Calculated properties

formula, symmetry, functional, remark, average volume per atom [Å^3/atom]
SnInAg, R3m, SevenNet-0 (machine-learned potential), doubtful: it relaxed to a cell whose proportions differ from the given one's by over 8%, 24